| Compound | Space group | Case | Theory | Result |
|---|---|---|---|---|
| Ba7Ti(BO3)6 | R-3 | at 300 K | r2SCAN | frequency at which the normalised accumulated lattice thermal conductivity for 100 nm crystallites reaches 50% 41 cm⁻¹; frequency at which the normalised accumulated lattice thermal conductivity for 100 nm crystallites reaches 90% 217 cm⁻¹ |
| AgCuF6Ge | P-31c | - | HSE06 | electronic dielectric constant 2.29; index of refraction (n) 1.51; birefringence δ 0.035; R (below Eg) 0.042; high-frequency polarizability α∞ 8.96 Å³ per formula unit |